Simulation summary

- Hf₆C in P3̄1m, no. 162, germanium-for-carbon substitution, sublattice concentration 1/4: r²SCAN a-axis length 5.626 angstrom, cell parameter along the c axis 5.302 angstrom, average distance from the dopant site to its 6 nearest neighbors 2.552 angstrom, change in average atomic volume 2.935 %